Calculations on Hf2Cu on Ge(001) with r²SCAN yield a γ_int of -0.11 J/m².

Calculations on Ti6Ge5 (011)/KTbS2 (10-14) with r2SCAN+rVV10 with HSE06 band edges (remark: this method failed a lab check: a barrier's change between two metals on one substrate; 4f levels left out) yield an Ec − EF at the interface of 0.50 eV and an EF − Ev at the interface of 2.64 eV.

Calculations on Sr2Ru3O10 (110) on a RbNdS2 (10-14) substrate with r2SCAN+rVV10 yield a shortest nearest-neighbor distance across the interface of 2.30 angstrom and an interface dipole potential of 0.75 eV.

With r2SCAN+rVV10 with HSE06 band edges, we obtain for LaS (100)/CdO (100) (remark: this method failed a lab check: a barrier's change between two metals on one substrate) an Ec − EF at the interface of -1.17 eV and an EF − Ev at the interface of 2.05 eV.

Calculations on Ti8C5 (0001)/KHgF3 (100) with r2SCAN+rVV10 with HSE06 band edges (remark: this method failed a lab check: a barrier's change between two metals on one substrate) yield an Ec − EF at the interface of -0.41 eV and an EF − Ev at the interface of 2.58 eV.

Calculations on Co(0001) on WO3(−101) (monoclinic tungsten trioxide structure) with r2SCAN+rVV10 with HSE06 band edges yield an Ec − EF at the interface of 0.02 eV.

Calculations on the amorphous GaN0.14O1.29/4H-SiC interface with r²SCAN (remark: a learned potential made the glass) yield a density of the insulating layer of 5.039 g/cm^3 and a gate dielectric optical permittivity ε_opt of 3.616.

Calculations on amorphous Nb0.7Si0.3O2.35 on InAlAs2 with r2SCAN with hybrid band edges (remark: a learned potential made the glass; this method failed its lab check) yield a conduction band discontinuity (Nb0.7Si0.3O2.35 relative to InAlAs2) of 0.411 eV and a valence band discontinuity (hole barrier) of 3.941 eV.

With dielectric-dependent PBE0, we obtain for the amorphous SiO2/GaSb interface (remark: a learned potential made the glass; this method failed its lab check) a calculated Eg of the dielectric of 9.830 eV.

With HSE06 with spin–orbit coupling, we obtain for the AlSb0.5625P0.4375/Ga0.1875In0.8125As heterojunction, (001) orientation, at the in-plane lattice constant of InP a ΔEc (Ga0.1875In0.8125As relative to AlSb0.5625P0.4375) of -0.803 eV, a ΔEv (AlSb0.5625P0.4375 relative to Ga0.1875In0.8125As) of -0.143 eV, a calculated bandgap of AlSb0.5625P0.4375 of 1.367 eV and a calculated bandgap of Ga0.1875In0.8125As of 0.421 eV.

Calculations on Cu3Au (111)/WSe2 (0001) with r2SCAN+rVV10 with HSE06 band edges (remark: this method failed a lab check: a barrier's change between two metals on one substrate) yield an Ec − EF at the interface of 0.51 eV and an EF − Ev at the interface of 0.91 eV.

With r2SCAN+rVV10 with HSE06 band edges, we obtain for RuAl (110)/CsCl (110) (remark: this method failed a lab check: a barrier's change between two metals on one substrate) an Ec − EF at the interface of 2.29 eV and an EF − Ev at the interface of 4.30 eV.

Calculations on As in place of N at the interface of In0.25Ga0.75N on GaN(0001) (2.85×10¹⁴ per cm²) with r²SCAN yield an energy change on moving the impurity from the main interface site to the N site in the bulk of GaN of 0.46 eV, an energy at the N site in the sixth atomic layer of GaN relative to the main interface site of 0.46 eV, a relative energy E_rel at the nitrogen site in the 4th atomic plane of GaN (main interface site as reference) of 0.44 eV, a dopant energy on the N lattice site in the second GaN atomic layer from the interface, relative to the primary interface site of 0.35 eV, a site energy w.r.t. the main interface site (substituting for N, 1st In0.25Ga0.75N atomic layer) of 0.00 eV and an energy change on moving the impurity from the main interface site to the N site in the bulk of In0.25Ga0.75N of 0.15 eV.

Calculations on a NiSi2/Si (100) Schottky contact, with segregated Mg with r2SCAN with HSE06 band edges (remark: this method failed its lab check) yield an Ec − EF at the interface of 0.36 eV and an EF − Ev at the interface of 0.76 eV.

Calculations on AlN (11-20) on a trigonal SiO2 (10-10) substrate with r2SCAN+rVV10 yield a shortest nearest-neighbor distance across the interface of 1.74 angstrom.

With HSE06 with spin–orbit coupling, we obtain for the InP/InP0.75As0.25 heterojunction, (110) orientation, at the in-plane lattice constant of InP a ΔEc (InP0.75As0.25 relative to InP) of -0.086 eV, a ΔEv (InP relative to InP0.75As0.25) of -0.185 eV, a calculated bandgap of InP of 1.384 eV and a calculated bandgap of InP0.75As0.25 of 1.114 eV.

With r2SCAN+rVV10 with HSE06 band edges, we obtain for Nb2O5 (001) with an Ag2O (110) overlayer a ΔEv (Ag2O relative to Nb2O5) of 1.60 eV and a ΔEc (Ag2O relative to Nb2O5) of -1.48 eV.

With r2SCAN+rVV10 with HSE06 band edges, we obtain for KLaO2 (10-14) with a CaHCl (001) overlayer a ΔEv (CaHCl relative to KLaO2) of -2.10 eV and a ΔEc (CaHCl relative to KLaO2) of -2.31 eV.

Calculations on Ba3In2O6 (001) with an AlAs (110) overlayer with r2SCAN+rVV10 with HSE06 band edges yield a ΔEv (AlAs relative to Ba3In2O6) of 1.42 eV and a ΔEc (AlAs relative to Ba3In2O6) of 1.28 eV.

Calculations on a Bi/Ga2AsP (001) Schottky contact with r²SCAN yield a γ_int of 0.72 J/m².

With r2SCAN+rVV10, we obtain for the interface between Mo (110) and Pb-terminated tetragonal perovskite-type PbTiO3 (100) an interface distance d_int of 2.22 angstrom.

Calculations on amorphous Al2O3 with a largely disordered Be3Pt metal gate with r²SCAN (remark: a learned potential made the glass) yield a work function of the separated electrode of 4.251 eV and a W_sep (unrelaxed) of 2.776 J/m².

Calculations on the amorphous Al0.9Sc0.1O1.5/GaN interface with dielectric-dependent PBE0 (remark: a learned potential made the glass) yield a calculated Eg of the dielectric of 7.001 eV.

With r2SCAN+rVV10, we obtain for Bi2O2Se (103) on a Sr2Nb2O7 (010) substrate a work per unit area to separate the interface into two free surfaces of 0.58 J/m², a shortest nearest-neighbor distance across the interface of 2.42 angstrom and an interface dipole potential of 0.17 eV.

With r2SCAN+rVV10, we obtain for CuInS2 (103) with a CuGaS2 (103) overlayer (remark: not checked against measurements) a ΔEv (CuGaS2 relative to CuInS2) of -0.05 eV and a ΔEc (CuGaS2 relative to CuInS2) of 0.89 eV.

Calculations on monolayer WS2 on ZrSiSe with r2SCAN+rVV10 with HSE06 band edges (remark: this method failed a lab check: a barrier's change between two contacts, against spectra) yield an Ec − EF at the interface of 1.141 eV and an EF − Ev at the interface of 0.925 eV.

Calculations on a CoGa/GaAs (110) Schottky contact with r²SCAN yield a γ_int of 0.78 J/m².

Calculations on Ru2Si on Si(110), with segregated C with r²SCAN yield a γ_int of -0.06 J/m².

With r2SCAN+rVV10, we obtain for P63/mcm Ti5Si3(10-10) on P-31m CdAs2O6(10-10) (remark: this method failed a lab check: work of separation) a work per unit area to separate the interface into two free surfaces of 5.19 J/m².

Calculations on PdSb2 (110) on a Cu2HgGeS4 (110) substrate with r2SCAN+rVV10 (remark: this method failed a lab check: work of separation) yield a work per unit area to separate the interface into two free surfaces of 1.01 J/m².

Calculations on a Mo3Si/CdTe (001) Schottky contact with r²SCAN yield a γ_int of 1.36 J/m².

Calculations on Pnma Na2S5(110) on P63/mmc LaSeF(10-12) with r2SCAN+rVV10 yield a work per unit area to separate the interface into two free surfaces of 0.53 J/m², a shortest nearest-neighbor distance across the interface of 2.21 angstrom and an interface dipole potential of -0.41 eV.